{"formula": "Sn at the Σ3 (112)[1-10] symmetric tilt grain boundary (coherent twin) in bcc W", "case": "substituting for W, 1.36 solute atoms per nm²", "xc": "r2SCAN + Landauer transport", "remark": "this method missed its lab check on pure metals' clean boundaries; the functionals differ widely on the added resistance; may not be converged", "Δγ_GB (specific resistance change from the clean GB) [fΩ m²]": 0.252, "specific resistance [fΩ m²]": 1.25, "R̄ [%]": 51.1, "Landauer–Büttiker conductance per unit area [×10¹⁵ S/m²]": 0.4099}